Computed values

Compound & System & Theory & Remark & Rh 4d contribution to the orbital from which the electron is removed in vertical ionisation [%] & N 2p contribution to the orbital from which the electron is removed in vertical ionisation [%] \\
\hline
gaseous Rh(NMe2)2 & name: bis(dimethylamido)rhodium & ωB97M-V//ωB97X-D3(BJ) & spin-contaminated & 46 & 15 \\